Calculated properties

DFT-PBEsol gives the Co atom occupying one Al site at a Σ11 (113)/[1-10] symmetric tilt grain boundary in Cu3Au-type Al3Sc (solute concentration at the boundary of 1 atom/1.11 nm²) (remark: not checked against measurements) a min E_seg vs. substitutional solute in bulk Al3Sc (E_seg < 0: segregation favored) of 0.19 eV.